We ran DFT-r2SCAN on a two-dimensional crystal of BiIn$_3$Se$_3$Te$_3$ and found that its mean NN distance is 2.779 Å, its thickness d from the bottommost to the topmost atom is 6.927 Å, its unit cell dimension a is 4.140 Å, its lattice constant b is 7.328 Å and its average of the 6 shortest interatomic distances from the In site is 2.952 Å.
We ran DFT (LDA) on GaB2N2As in Cm (+2.4% biaxial strain in the (001) plane, other dimensions held) and found that its mean NN distance is 1.732 Å, its shortest center-to-vertex distance in the N coordination polyhedron is 1.570 Å and its longest N–neighbour distance in the first coordination sphere is 1.813 Å.
We ran DFT-PBE on antimonic oxide in I4/mmm (on the lattice of Ta2O5) and found that its mean NN distance is 1.931 Å and its average of the 5 shortest interatomic distances from the Sb site is 1.932 Å.
We ran DFT (LDA) on Ta3NbO10 in Pm (+1.6% biaxial strain in the (001) plane, other dimensions held) and found that its mean NN distance is 1.891 Å, its shortest center-to-vertex distance in the Nb coordination polyhedron is 1.795 Å and its longest Nb–neighbour distance in the first coordination sphere is 2.191 Å.
When a sheet of NbOBrI (-0.75% biaxial strain in its plane) is calculated with DFT-PBEsol, the mean NN distance is 2.311 Å, the thickness d from the bottommost to the topmost atom is 4.189 Å, the shortest center-to-vertex distance in the I coordination polyhedron is 2.856 Å and the longest I–neighbour distance in the first coordination sphere is 2.856 Å.
When stannite copper zinc tin sulphide (+1.5% uniaxial strain along [001], other dimensions held) is calculated with DFT-PBE, the mean NN distance is 2.356 Å, the shortest center-to-vertex distance in the Zn coordination polyhedron is 2.388 Å and the longest Zn–neighbour distance in the first coordination sphere is 2.388 Å.
We ran DFT-PBEsol on a sheet of ZrTi2SnS8 (+4% biaxial strain in its plane) and found that its mean NN distance is 2.459 Å, its thickness d from the bottommost to the topmost atom is 3.045 Å, its shortest center-to-vertex distance in the Ti coordination polyhedron is 2.349 Å and its longest Ti–neighbour distance in the first coordination sphere is 2.582 Å.
When a two-dimensional crystal of PbZnSe$_2$ (+1.5% biaxial strain in its plane) is calculated with DFT-PBE, the mean NN distance is 2.632 Å, the thickness d from the bottommost to the topmost atom is 4.997 Å, the shortest center-to-vertex distance in the Se coordination polyhedron is 2.435 Å and the longest Se–neighbour distance in the first coordination sphere is 2.829 Å.
We ran DFT-PBEsol on AlGa$_2$N$_3$ in Cc (-1.5% uniaxial strain along [100], other dimensions held) and found that its mean NN distance is 1.898 Å, its shortest center-to-vertex distance in the Ga coordination polyhedron is 1.930 Å and its longest Ga–neighbour distance in the first coordination sphere is 1.946 Å.
We ran DFT-PBEsol on Hf2RhGa in Pmmm (on the lattice of Ti2RhGa) and found that its mean NN distance is 2.718 Å and its average of the 12 shortest interatomic distances from the Hf site is 2.754 Å.
We ran DFT-PBE on a two-dimensional crystal of In$_2$SeS (-2% biaxial strain in its plane) and found that its mean NN distance is 2.592 Å, its thickness d from the bottommost to the topmost atom is 5.358 Å, its shortest center-to-vertex distance in the In coordination polyhedron is 2.547 Å and its longest In–neighbour distance in the first coordination sphere is 2.812 Å.
When Sc$_3$C$_2$I in P-3m1 (on the lattice of Y3C2I) is calculated with DFT-PBE, the mean NN distance is 2.594 Å and the average distance from the Sc site to the atoms in its nearest-neighbour shell is 2.495 Å.
When Ga$_2$Al$_4$PAs$_5$ in P3m1 (+1.2% shear strain between [0001] and [1-100]) is calculated with DFT-PBEsol, the mean NN distance is 2.430 Å, the shortest center-to-vertex distance in the P coordination polyhedron is 2.381 Å and the longest P–neighbour distance in the first coordination sphere is 2.412 Å.
When a sheet of Mn2VSbTe5 (+3% biaxial strain in its plane) is calculated with DFT-PBEsol, the mean NN distance is 2.836 Å, the thickness d from the bottommost to the topmost atom is 13.05 Å, the shortest center-to-vertex distance in the Sb coordination polyhedron is 2.949 Å and the longest Sb–neighbour distance in the first coordination sphere is 3.169 Å.
We ran DFT-PBE on CdIn2O4 in Fd-3m (on the lattice of CdGa2O4) and found that its mean NN distance is 2.070 Å and its average of the 6 shortest interatomic distances from the In site is 2.091 Å.
We ran DFT-PBE on a two-dimensional crystal of tungsten(IV) telluride and found that its mean NN distance is 2.736 Å, its thickness d from the bottommost to the topmost atom is 3.626 Å, its unit cell dimension a is 3.548 Å and its average of the 3 shortest interatomic distances from the Te site is 2.736 Å.